DFT results

Compound & Symmetry & System & Method & Remark & Result \\
\hline
Mg2SCl2 & P-3m1 & (0001) surface & r²SCAN & - & E_vac − E_VBM 7.10 eV \\
double perovskite strontium magnesium tungstate & I4/m & gap: G0W0, wavelength: 532, height: 106 & r2SCAN with the gap of G0W0 from r2SCAN, with independent particles & - & n_max at 532 nm 2.04 \\
Ni3InSn2 & P6/mmm & (20-21) surface, no spin & r²SCAN & - & work function φ 4.55 eV \\
SrCu9Ge4 & I4/mcm & - & r²SCAN & - & redness minus yellowness (a* − b*) -10.8 \\
Bi2Ge2S5 & Pnma & - & r2SCAN+rVV10 & - & rigidity modulus 16 GPa; Young's modulus 40 GPa \\
HfGeO4 & I41/a & - & a photodiode's simulation (drift-diffusion, with HSE06's gap and AMSET on r2SCAN's bands) & - & η × f_3dB 0.00 GHz; quantum efficiency η at λ = 248 nm 0.00 % \\
ordered Sc1.5In0.5N & P63/mmc & - & HSE06 & - & calculated density 5.10 g cm⁻³; energy relative to competing phases 1 meV/atom \\
Cd2AsBr & I-42d & - & r2SCAN+rVV10 & - & formation energy -0.44 eV/atom \\
Ca5Bi2Sb2 & Cmce & - & r2SCAN+rVV10 & - & calculated density 5.13 g cm⁻³; energy relative to competing phases 13 meV/atom; E_coh 3.51 eV/atom; DOS(E_F) 0.22 per eV per atom \\
Tb5Ni2Sb & I4/mcm & - & r2SCAN+rVV10 & 4f moments left out & magnetic moment per atom 0.00 μB/atom \\
Fe3Co7 & C2/m & (310) surface & r²SCAN & - & surface energy σ 2.69 J/m2 \\
Ba3Ge2B6O16 & P-1 & - & r2SCAN+rVV10 & - & B_0 85 GPa \\
Ti2Ni2In & P42/mnm & - & phonons alone in r2SCAN, at 300 K & - & r2SCAN electron mean free path at 300 K, including any spin-orbit correction 3.0 nm; phonon-limited electrical resistivity at 300 K (r2SCAN, including any spin-orbit correction) 60.87 μΩ cm \\
BiScO4 & I41md & - & r2SCAN, of the electrons alone, at long wavelengths & - & birefringence magnitude 0.072; refractive index n 2.359 \\
Ti5Mo3 & R-3m & - & r2SCAN, from the optical spectrum & - & plasma frequency ω_p of the free electrons 3.62 eV \\
Mg2AsN3 & Cmc21 & - & r²SCAN & - & maximum directional lattice thermal conductivity at 300 K from the Boltzmann transport equation with r2SCAN 49.04 W/m·K \\
CaMo2O4 & Fd-3m & - & Boltzmann equation in r2SCAN+U & - & r2SCAN+U average phonon linewidth-to-frequency ratio at 300 K 0.8 % \\
rhombohedral BiFeO3 & R3c & (01-12) surface & r2SCAN+U & - & surface energy σ 0.72 J/m2 \\
LaAsP4 & P21/m & (100) surface & r²SCAN & - & surface energy σ 0.58 J/m2 \\
La4SnTe3 & P2/c & - & r²SCAN & - & calculated density 6.29 g cm⁻³; energy relative to competing phases 6 meV/atom; E_coh 4.89 eV/atom; DOS(E_F) 0.49 per eV per atom \\
ordered Mg0.2Zn0.8O & Cmc21 & - & DD-r2SCANH with spin-orbit coupling & - & DD-r²SCANH E_g(min. direct) − E_g(fundamental) 0.00 eV \\
MnCo3Ge2 & P-3m1 & - & r²SCAN & - & calculated density 8.89 g cm⁻³; energy relative to competing phases 52 meV/atom; E_coh 4.36 eV/atom; DOS(E_F) 0.30 per eV per atom \\
Li8CeO6 & R-3 & (2-1-13) surface & r²SCAN & - & surface energy σ 0.72 J/m2 \\
MgZn3O4 & Pmn21 & temperature: 300 & r2SCAN+rVV10 & - & maximum directional lattice thermal conductivity at 300 K from the Boltzmann transport equation with r2SCAN 30.29 W/m·K; average lattice thermal conductivity κ_L at 300 K without isotope scattering (Boltzmann transport equation, r2SCAN) 28.76 W/m·K; Γ_4ph/Γ_total of heat-carrying phonons at 300 K (r2SCAN, BTE) 9.0 %; cutoff MFP giving half of the total lattice thermal conductivity at 300 K by the BTE with the r2SCAN meta-GGA 122.1 nm; phononic thermal conductivity κ_ph parallel to the crystallographic a axis at 300 K from the BTE at the r2SCAN level 24.86 W/m·K; κ_ph(300 K) parallel to b from the Peierls–Boltzmann equation at the r²SCAN level 24.95 W/m·K \\